Simulation summary

Al₅N₂P₂Sb [No. 160] (ε_[112̄0] = +1.5%, uniaxial) was studied in r2SCAN meta-GGA, where its lowest optical phonon at the zone centre (negative if imaginary) equals 51.89 cm⁻¹.
Within HSE06 hybrid DFT, Zr₃SiC [No. 221] is found to have a lowest optical phonon at the zone centre (negative if imaginary) of -55.02 cm⁻¹.
Within HSE06 hybrid DFT, Mg₃Au₃Ge [No. 166] is found to have a lowest optical phonon at the zone centre (negative if imaginary) of -28.64 cm⁻¹.
CdHgTeSe [No. 8] was studied in DFT (PBEsol), where its lowest optical phonon at the zone centre (negative if imaginary) equals 20.69 cm⁻¹.
HfMo₅ [No. 123] was studied in PET-OMat-S (machine-learned potential), where its lowest optical phonon at the zone centre (negative if imaginary) equals 82.22 cm⁻¹.
Cr₇Al₂ [No. 164] was studied in r2SCAN meta-GGA, where its lowest optical phonon at the zone centre (negative if imaginary) equals 168.4 cm⁻¹.
Within EAM (force field), L12 NiPt3 [Pm-3m] is found to have a lowest optical phonon at the zone centre (negative if imaginary) of 105.8 cm⁻¹.
Within DFT (PBEsol), Si7Ge9 [P3m1] is found to have a lowest optical phonon at the zone centre (negative if imaginary) of 36.50 cm⁻¹.